DFT results

r2SCAN meta-GGA gives α-AgGaO2 (R-3m) a magnetic moment of 0.0 μ_B/atom.
r2SCAN meta-GGA predicts that orthorhombic GaSrP (No. 62) has a magnetic moment of 0.0 μ_B/atom.
r2SCAN meta-GGA predicts that orthorhombic PbPtTi$_6$ (No. 53) (remark: the magnetic order is undecided) has a magnetic moment of 0.0 μ_B/atom.
r2SCANh predicts that monoclinic Ti$_2$AgLaO$_6$ (No. 7) has a magnetic moment of 0.0 μ_B/atom.
r2SCAN meta-GGA predicts that tetragonal AuAgNa$_4$ (No. 97) has a magnetic moment of 0.0 μ_B/atom.
r2SCAN meta-GGA gives hexagonal Os$_6$ReMo (No. 187) a magnetic moment of 0.0 μ_B/atom.
r2SCAN meta-GGA predicts that ScVIr2Sb2 (I-42d) has a magnetic moment of 0.0 μ_B/atom.
r2SCAN+D4 gives tetragonal HfGaTe (No. 129) a magnetic moment of 0.0 μ_B/atom.
r2SCAN+U gives orthorhombic Cu$_2$Ba$_2$O$_5$ (No. 33) a magnetic moment of 0.0 μ_B/atom.
r2SCAN meta-GGA gives tetragonal Ta$_2$K$_2$O$_5$ (No. 131) a magnetic moment of 0.0 μ_B/atom.
r2SCAN meta-GGA predicts that cubic MgK$_6$Br$_8$ (No. 225) has a magnetic moment of 0.0 μ_B/atom.
rev-vdW-DF2 gives K4Sr3Bi(CO3)4SF3 (Pmm2) a magnetic moment of 0.0 μ_B/atom.
r2SCAN meta-GGA gives cubic perovskite barium thorate a magnetic moment of 0.0 μ_B/atom.
r2SCAN+rVV10 predicts that KAgGaAlO4 (P21) has a magnetic moment of 0.0 μ_B/atom.
HSE06+D3 gives Sb2SiTe4 (R-3m) a magnetic moment of 0.0 μ_B/atom.
r2SCAN meta-GGA predicts that hexagonal PbSr$_3$O (No. 194) has a magnetic moment of 0.0 μ_B/atom.
r2SCAN meta-GGA gives hexagonal Ga$_2$Li (No. 180) a magnetic moment of 0.0 μ_B/atom.
HSEsol predicts that monoclinic CaSb$_2$O$_4$ (No. 12) has a magnetic moment of 0.0 μ_B/atom.
DFT (PBEsol) predicts that VCoB (P-62m) (remark: the magnetic order is undecided) has a magnetic moment of 0.2 μ_B/atom.
r2SCAN+rVV10 gives monoclinic In$_2$ScS$_4$ (No. 12) a magnetic moment of 0.0 μ_B/atom.
r2SCAN meta-GGA gives tetragonal Sc$_4$NiN$_3$ (No. 99) a magnetic moment of 0.0 μ_B/atom.
r2SCAN meta-GGA predicts that cubic AlY$_4$S$_3$ (No. 221) has a magnetic moment of 0.0 μ_B/atom.
r2SCAN+rVV10 predicts that orthorhombic LaB (No. 63) has a magnetic moment of 0.0 μ_B/atom.
r2SCAN meta-GGA predicts that monoclinic Be$_3$Ge$_2$O$_7$ (No. 4) has a magnetic moment of 0.0 μ_B/atom.